Calculated properties

With HSE06+D3(BJ), we obtain for 2H-NbSe2 (P6_3/mmc) (+4.5% biaxial strain in the (0001) plane, other dimensions held) (remark: without LO-TO splitting) a highest-frequency Γ mode without LO–TO splitting of 287 cm⁻¹.

With DFT (PBEsol), we obtain for Ca2RuIrGaSi (Pmm2) (+4.5% shear strain between [010] and [100]) (remark: without LO-TO splitting) a highest-frequency Γ mode without LO–TO splitting of 365 cm⁻¹.